{"formula": "single Au adatom on a clean WC(0001) slab terminated by W", "xc": "r2SCAN+rVV10", "shortest adatom–W bond length at the saddle point of the hop with the lowest activation energy [Å]": 2.63, "saddle-point height over the outermost atom of the clean surface, lowest-energy hopping path [Å]": 2.16, "QTAIM (Bader) charge at the saddle point of the lowest-barrier hop [e]": -0.51, "magnitude of the adatom's Hirshfeld magnetic moment (spin only) at the easiest hop's transition state [μB]": 0.00}
{"formula": "single Al atom adsorbed on W(100)", "xc": "r2SCAN+rVV10", "remark": "the slab's magnetism may be an artefact", "nearest W neighbor distance at the minimum-energy binding site [Å]": 2.65, "h_ad at the global-minimum site (zero at the clean surface's outermost atom) [Å]": 1.35, "QTAIM (Bader) charge at the minimum-energy site [e]": 0.80, "Hirshfeld spin moment (absolute value) of the adsorbed atom at its global-minimum adsorption site [μB]": 0.00}
{"formula": "Na/W2N(001) (single adatom, clean surface, tetragonal β-Mo2N structure type)", "xc": "rev-vdW-DF2", "remark": "the surface is metastable, as it has a lower form", "nearest W neighbor distance at the minimum-energy binding site [Å]": 3.34, "h_ad at the global-minimum site (zero at the clean surface's outermost atom) [Å]": 2.32, "QTAIM (Bader) charge at the minimum-energy site [e]": 0.68, "Hirshfeld spin moment (absolute value) of the adsorbed atom at its global-minimum adsorption site [μB]": 0.00}